Computed values

crystal, functional, remark, BDE(0 K) [eV]
the gas-phase dissociation PtMe3(NH2) → PtMe3 + NH2, B2GP-PLYP-D3(BJ)//ωB97X-D3(BJ), not checked against measurements, 2.64